tetragonal Zr<sub>2</sub>Pd<sub>3</sub>Au [P4mm, No. 99] by r2SCAN meta-GGA → rigidity modulus 62.0 GPa, elastic modulus (E) 165 GPa, lateral contraction ratio ν 0.33, density 11 g/cm³, inverse volume compressibility 164 GPa, universal elastic anisotropy index 0.72
YBi2O4Br [P4/mmm] by r2SCAN meta-GGA → rigidity modulus 41.7 GPa, elastic modulus (E) 106 GPa, lateral contraction ratio ν 0.26, density 7.76 g/cm³, inverse volume compressibility 66.4 GPa, universal elastic anisotropy index 1.6
perovskite-type CdVO<sub>3</sub> by r²SCAN+U → rigidity modulus 93.4 GPa, elastic modulus (E) 242 GPa, lateral contraction ratio ν 0.30, density 6.58 g/cm³, inverse volume compressibility 200 GPa, universal elastic anisotropy index 0.10
Ca2TeO5 [C2/c] by r2SCAN meta-GGA → rigidity modulus 64.3 GPa, elastic modulus (E) 164 GPa, lateral contraction ratio ν 0.27, density 4.50 g/cm³, inverse volume compressibility 120 GPa, universal elastic anisotropy index 0.59
orthorhombic Rb<sub>2</sub>FeF<sub>5</sub> [Pnma, No. 62] by r²SCAN+U → rigidity modulus 21.0 GPa, elastic modulus (E) 52.9 GPa, lateral contraction ratio ν 0.26, density 4.07 g/cm³, inverse volume compressibility 36.4 GPa, universal elastic anisotropy index 0.07
orthorhombic HfTa<sub>2</sub>Ga [Cmcm, No. 63] by r2SCAN meta-GGA → rigidity modulus 55.4 GPa, elastic modulus (E) 149 GPa, lateral contraction ratio ν 0.34, density 13.7 g/cm³, inverse volume compressibility 159 GPa, universal elastic anisotropy index 4.1
monoclinic La<sub>6</sub>GeSb<sub>5</sub> [C2/m, No. 12] by r²SCAN+rVV10 → rigidity modulus 27.0 GPa, elastic modulus (E) 70.0 GPa, lateral contraction ratio ν 0.30, density 6.16 g/cm³, inverse volume compressibility 57.2 GPa, universal elastic anisotropy index 2.3
hexagonal Hf<sub>6</sub>NiSb<sub>2</sub> [P-62m, No. 189] by r2SCAN meta-GGA → rigidity modulus 77.8 GPa, elastic modulus (E) 195 GPa, lateral contraction ratio ν 0.26, density 12.4 g/cm³, inverse volume compressibility 133 GPa, universal elastic anisotropy index 0.13
orthorhombic K<sub>4</sub>P<sub>21</sub>I [Cmcm, No. 63] by r²SCAN+rVV10 → rigidity modulus 13.0 GPa, elastic modulus (E) 32.5 GPa, lateral contraction ratio ν 0.25, density 2.29 g/cm³, inverse volume compressibility 18.4 GPa, universal elastic anisotropy index 2.6
tetragonal ZnMn<sub>2</sub>O<sub>4</sub> [I4<sub>1</sub>/amd, No. 141] by r²SCAN+U → rigidity modulus 63.8 GPa, elastic modulus (E) 169 GPa, lateral contraction ratio ν 0.32, density 5.24 g/cm³, inverse volume compressibility 154 GPa, universal elastic anisotropy index 0.64; vs expt.: density 5.252 g/cm³ (hetaerolite, X-ray density), bulk modulus 197 GPa
AgIrF5 [C2/c] by r2SCAN meta-GGA → rigidity modulus 13.4 GPa, elastic modulus (E) 35.1 GPa, lateral contraction ratio ν 0.31, density 5.97 g/cm³, inverse volume compressibility 27.6 GPa, universal elastic anisotropy index 1.7
trigonal Ti<sub>3</sub>Fe<sub>2</sub>Co [P-3m1, No. 164] by r2SCAN meta-GGA → rigidity modulus 89.0 GPa, elastic modulus (E) 221 GPa, lateral contraction ratio ν 0.24, density 6.61 g/cm³, inverse volume compressibility 143 GPa, universal elastic anisotropy index 0.05